| compound | symmetry | system | functional | surface energy [J/m²] |
|---|---|---|---|---|
| Mg6Pd2Cu intermetallic | P-3m1, #164 | (11-20) surface plane, 6.9 Å thick film | r2SCAN | 0.94 |
| Y2Ni2Cu3 | C2/m | (100) surface, 4.4 Å film | r2SCAN+rVV10 | 1.32 |